DFT results

| Compound | Space group | Case | Functional | Remark | Result |
|---|---|---|---|---|---|
| CaMg2Cu3 | P4/mmm | - | HSE06 | - | V/N 18.3 Å³/atom |
| Be₂SrPAs | I4mm | - | HSEsol | - | theoretical smallest direct gap 1.325 eV |
| IrNiCu intermetallic | I4mm | constrained to the CoNiCu lattice | r²SCAN | - | average nearest-neighbor distance 2.440 Å; average Ir-site bond length (12 nearest neighbors) 2.515 Å |
| Sr5SSe4 | I4/mmm | - | AK13 | - | hole effective mass (harmonic mean over directions) 0.717 m₀ |
| Bi₃Y₃La₃Te₂Se | Cm | - | PET-MAD-S 1.6 (machine-learned potential) | - | bulk modulus K 52 GPa |
| ordered WS₀.₅Te₁.₅ | Cm | - | rVV10 | doubtful: it relaxed to a cell whose proportions differ from the given one's by over 8% | V/N 24.3 Å³/atom |
| chalcopyrite CuGaTe2 | I-42d | +0.75% uniaxial strain along [001] | PBEsol | - | softest optical mode frequency at q = 0 (negative if unstable) 56.09 1/cm |
| Sc₃Co₆Cd₂In intermetallic | C2/m | - | PET-OMat-S (machine-learned potential) | - | V/N 14.9 Å³/atom |
| Ta2O5 | Cmmm | +3.6% biaxial strain in the (100) plane, other dimensions held | HSE06 | - | average nearest-neighbor distance 1.970 Å; smallest first-neighbour distance of oxygen 1.932 Å; maximum first-shell bond length around oxygen 2.300 Å |
| InMnNO | Pmc2₁ | constrained to the MgInNO lattice | r²SCAN+rVV10 | - | electronic DOS in a window of about ±0.2 eV centered on the Fermi energy 0.126 states/eV per atom; spin polarisation in the vicinity of the Fermi level 72.77 %; max. atomic spin moment m_s 4.078 Bohr magnetons |
| ordered Mg₀.₂Zn₀.₈S₀.₈Se₀.₂ | R3m | +3% isotropic strain within the (0001) plane | r²SCAN | - | softest optical mode frequency at q = 0 (negative if unstable) 44.48 1/cm; relative permittivity ε_r (electronic contribution, averaged over directions) 5.251; mean long-wavelength refractive index 2.292; linear birefringence (e-ray index minus o-ray index) -0.059 |
| AuZn₃ intermetallic | Pm-3m | constrained to the AuNi₃ lattice | HSE06 | without LO-TO splitting | highest optical phonon frequency at Γ 262 1/cm |
| NbZrCN | Pmm2 | - | PBEsol | - | ΔE_f -1.16 eV/atom |
| InGaAlAs₃ (indium gallium aluminum arsenide) | Pmm2 | - | HISS | - | theoretical VBM–CBM gap 1.68 eV |
| Ta₂WSi₂ (tantalum tungsten silicide) | P4/mbm | - | PET-OMAD-S (machine-learned potential) | - | V/N 15.0 Å³/atom |
| Ca2Pd3Au | R-3m | - | MACE-MPA-0 (machine-learned potential) | - | Hill-averaged shear modulus G_H 36.88 GPa; Hill-averaged Young's modulus 95.75 GPa; stiffness matrix element C11 131.7 GPa; stiffness matrix element C12 50.36 GPa; stiffness matrix element C13 50.64 GPa; stiffness matrix element C33 145.0 GPa |
| LiBiH6 | P312 | - | PBEsol | - | V/N 10.0 Å³/atom |
| ordered Mg₀.₂₅Cd₀.₂₅Zn₀.₅S | I-42m | uniaxially strained by -0.75% along [110] | PET-OMAD-S+D3(BJ) (machine-learned potential) | - | V/N 20.6 Å³/atom |
| HfPdTe4 | P-3m1 | - | r²SCAN | - | ΔE_f -0.64 eV/atom |
| TiNi₂Si₂ (titanium nickel silicide) | I4/mmm | - | MACE-MPA-0 (machine-learned potential) | - | softest optical mode frequency at q = 0 (negative if unstable) 166.2 1/cm |
| Hf₂Ge (hafnium germanide) | I4/mcm | uniaxially strained by +3% along [100] | PBEsol | doubtful | electronic DOS in a window of about ±0.2 eV centered on the Fermi energy 0.373 states/eV per atom |
| ordered CdBeS₁.₅Se₀.₅ | R3m | uniaxially strained by -1.5% along [1-100] | r²SCAN | without LO-TO splitting | highest optical phonon frequency at Γ 615 1/cm |
| SrCoSi (strontium cobalt silicide) | P4/nmm | - | BEEF-vdW | - | V/N 23.1 Å³/atom |
| VZn3 | Cmcm | - | PBEsol | - | ΔE_f 0.04 eV/atom |